Mg2Ni3Si (11-20) in R-3m, ISPIN = 1 by DFT (r2SCAN) → E_vac − EF 3.92 eV
telluropalladinite (Pd9Te4), (001) surface by DFT (r2SCAN) → E_vac − EF 4.68 eV
Pd4B in C2/c, (11-1) surface by RPBE → E_vac − EF 4.28 eV
W3Re (221) in Fm-3m by DFT (r2SCAN) → E_vac − EF 4.34 eV
HfFeAl (010) in Cmcm by DFT (r2SCAN) → E_vac − EF 4.01 eV
Y4Co4Ga (20-1) in C2/m by DFT (r2SCAN) → E_vac − EF 3.42 eV
Y11Ni4In9 (120) in Cmmm by DFT (r2SCAN) → E_vac − EF 3.59 eV
DyCu2Ge2 in I4/mmm, (116) surface by DFT (r2SCAN) → E_vac − EF 4.07 eV